Computed values

* stibnite antimony(III) sulfide [Pnma, orthorhombic], point defect Er<sub>Sb</sub>, 4c Wyckoff site, 5 S neighbors, mean distance 2.70 Å: r2SCAN+rVV10 shortest Er–S bond length, q = +2 2.67 Å, off-center displacement of Er (charge state +2) 0.87 Å, shortest Er–S bond length, q = 0 2.73 Å, off-center displacement of Er (charge state 0) 0.41 Å, shortest Er–S bond length, q = -2 2.75 Å, off-center displacement of Er (charge state -2) 0.40 Å